Computed values

amorphous In-Ga-Zn oxide (In:Ga:Zn = 5:1:6), In atom (bonded to 5 O; 3.11 Å from the defect) at interstitial H (charge -1; as a hydroxyl; nearest metals In at 2.6 Å, In at 2.7 Å, In at 2.7 Å, Zn at 2.8 Å and Ga at 2.9 Å); LAK on r²SCAN geometries (remark: such values missed their lab check, which had only other elements; a learned potential made the glass; metals trap two of the electrons, and in HSE06 such forms are almost never as stable as charge +1; includes a lasting rearrangement of the glass); C_Q (e²qQ/h) of ¹¹⁵In: -119 MHz